Computed values

The reaction Se-Se + HCl → Se-Cl + H-Se of one molecule with one Se-Se bond in As2Se3 in the amorphous state (typical single bond, r = 2.33 Å, attacked Se (1 Se, 1 As), leaving Se (1 Se, 1 As, 108° to the bond)) was studied in r2SCAN+rVV10 (remark: a learned potential made the glass), where its ZPE correction to the energy of the reactant complex (relative to the isolated molecule and pristine glass) equals 0.04 eV.
Within r2SCAN+rVV10, the reaction Y-O + NH3 → Y-NH2 + H-O of one molecule with one Y-O bond in Y2Si2O7 in the amorphous state (site: one bond selected for low TS energy, length: 2.39 Å, attacked Y neighbours: 8 O, leaving O neighbours: 1 Si + 2 Y, angles to the bond at O: 92°, 112°) (remark: a learned potential made the glass; other bonds change too) is found to have a ZPE correction to the energy of the reactant complex (relative to the isolated molecule and pristine glass) of 0.15 eV, a ΔZPE‡ relative to the separated gas molecule and glass host of 0.00 eV and a ZPVE contribution to the reaction energy ΔEr (w.r.t. the gas-phase reactant and guest-free glass) of 0.12 eV.
Within r2SCAN+rVV10, the reaction Si-O + H2 → Si-H + H-O of one molecule with one Si-O bond in densified a-SiO2 (a single typical 1.63 Å bond between the attacked Si (bound to 4 O) and the leaving O (bound to 2 Si, bond angle 131°)) (remark: the glass is a bond-switching model) is found to have a ZPE correction to the energy of the reactant complex (relative to the isolated molecule and pristine glass) of 0.11 eV and a ZPVE contribution to the reaction energy ΔEr (w.r.t. the gas-phase reactant and guest-free glass) of 0.25 eV.